{"compound": "Tl3SnV2F9", "space_group": "P-3m1", "method": "r2SCAN+U", "average QTAIM charge of Tl [e]": 0.86, "average QTAIM charge of Sn [e]": 1.68, "average QTAIM charge of V [e]": 1.62, "average QTAIM charge of F [e]": -0.83}
{"compound": "Ag3Au5", "space_group": "Cmmm", "method": "r²SCAN", "Bader volume averaged over Ag sites [Å3]": 15.5, "Bader volume averaged over Au sites [Å3]": 18.5}
{"compound": "ZnIn2Te4", "space_group": "I-42m", "method": "r2SCAN+rVV10", "hole effective mass mh* in the (001) plane [m0]": 0.45, "effective hole mass along the crystallographic c axis [m0]": 0.53}
{"compound": "CeEuAu2", "space_group": "P2_1/m", "method": "r²SCAN", "net magnetic moment μ [μ_B/atom]": 2.12}
{"compound": "TaPd6In", "space_group": "P4/mmm", "method": "r²SCAN", "absorptive part of the interband relative permittivity at 0.5 eV": 11, "absorptive part of the interband relative permittivity at 0.75 eV": 14, "absorptive part of the interband relative permittivity at 1 eV": 42, "absorptive part of the interband relative permittivity at 1.25 eV": 43, "absorptive part of the interband relative permittivity at 1.5 eV": 45, "absorptive part of the interband relative permittivity at 2 eV": 36}
{"compound": "YPt2Al", "space_group": "P6_3/mmc", "method": "r²SCAN", "hyperbolic bandwidth [eV]": 0.00, "mean imaginary part of the interband dielectric function from 800 to 2500 nm": 39}
{"compound": "Sr2MgGa3", "space_group": "Fmmm", "method": "r²SCAN", "optical reflectivity R at 450 nm [%]": 46, "optical reflectivity R at 550 nm [%]": 53, "optical reflectivity R at 633 nm [%]": 62, "optical reflectivity R at 650 nm [%]": 63}
{"compound": "Li2NpO3", "space_group": "Cmmm", "method": "r²SCAN", "energy above hull (E_hull) [meV atom⁻¹]": 47, "E_coh per atom [eV/atom]": 5.46, "density ρ [g cm⁻³]": 6.61, "ΔEf with SOC [eV/atom]": -2.812}
{"compound": "VMn4Co10Ge5", "space_group": "R-3m", "method": "r²SCAN", "per-atom electron population of the occupied Ge(4s) states": 1.4, "Ge 4s-band center vs. EF (occupied states) [eV]": -10.20, "per-atom electron population of the occupied Ge(4p) states": 3.3, "Ge 4p-band center vs. EF (occupied states) [eV]": -4.74}
{"compound": "C10H12I4N2Pb", "space_group": "P21/c", "method": "HSE", "calculated minimum direct energy gap [eV]": 2.65, "calculated band gap with SOC [eV]": 1.78, "calculated minimum direct band gap with spin-orbit coupling [eV]": 1.78}
{"compound": "BaGa(PO4)2", "space_group": "C2/m", "method": "r²SCAN", "d ln μ/d ln V of the magnetic moment μ": 0.29, "bulk modulus [GPa]": 52.1}
{"compound": "AgCO2N6", "space_group": "P2/c", "method": "r²SCAN", "Eg (r2SCAN, no SOC) [eV]": 2.31}
{"compound": "BaRh2Sn", "space_group": "Pmmn", "system": "119Sn Mössbauer spectrum", "method": "r²SCAN", "Sn Mössbauer isomer shift with respect to CaSnO3 or SnO2 [mm/s]": 1.66, "ΔEQ(Sn) [mm/s]": -0.85, "EFG Vzz (Sn) [×10²¹ V/m²]": 9.79, "Sn quadrupolar asymmetry parameter ηQ": 0.54}
{"compound": "OsO3F2 (osmium trioxide difluoride)", "space_group": "P2_1/c", "method": "r2SCAN+rVV10", "E(VB) − E(VB−1) [eV]": 0.00}
{"compound": "Li2S2O6·2H2O", "space_group": "Pnma", "method": "r2SCAN+rVV10", "average QTAIM charge of Li [e]": 0.92, "average QTAIM charge of H [e]": 0.63, "average QTAIM charge of S [e]": 3.31, "average QTAIM charge of O [e]": -1.37}
{"compound": "K3SnCl6", "space_group": "R-3", "method": "r2SCAN+rVV10", "EFG Vzz (K) [×10²¹ V/m²]": 1.47, "K quadrupolar asymmetry parameter ηQ": 0.88, "absolute value of eQV_zz/h at the potassium nucleus [MHz]": 2.15, "maximum potassium nuclear quadrupole resonance (NQR) frequency [MHz]": 1.20}
{"compound": "PdGeTe3", "space_group": "C2/m", "method": "r2SCAN+rVV10", "cell volume per atom [Å³ per atom]": 30.2}
{"compound": "NaZnInCl6", "space_group": "P-31c", "method": "r2SCAN+rVV10", "energy above hull (E_hull) [meV atom⁻¹]": 4, "E_coh per atom [eV/atom]": 3.08, "density ρ [g cm⁻³]": 3.26}
{"compound": "Li3Fe2(PO4)3 (lithium iron(III) phosphate)", "space_group": "P2_1/c", "method": "r2SCAN+U", "separation of the two highest valence bands in the VBM spin channel [eV]": 0.00}
{"compound": "Ge2AsTe3", "space_group": "Immm", "method": "r2SCAN+rVV10", "calculated band gap with SOC [eV]": 0.00}
{"compound": "Ti2RuAl3", "space_group": "P63/mmc", "method": "r²SCAN", "optical reflectivity R at 450 nm [%]": 52, "optical reflectivity R at 550 nm [%]": 54, "optical reflectivity R at 633 nm [%]": 59, "optical reflectivity R at 650 nm [%]": 61}
{"compound": "Ba9Pb3N2", "space_group": "P-3m1", "method": "r²SCAN", "wavelength of the reflectance dip [nm]": 480, "reflectance at the dip [%]": 39}
{"compound": "CaGeSi", "space_group": "P2/m", "method": "r²SCAN", "unscreened intraband plasma energy [eV]": 1.87, "minimum unscreened plasma energy over polarizations [eV]": 1.60, "lowest plasmon energy [eV]": 0.66, "width of the transparency window above the plasmon [eV]": 0.18, "solar absorptance of an opaque sample [%]": 60, "T_vis of a 10 nm film [%]": 26}
{"compound": "YZr3Rh4", "space_group": "R-3m", "method": "r²SCAN", "E_f [eV/atom]": -0.83}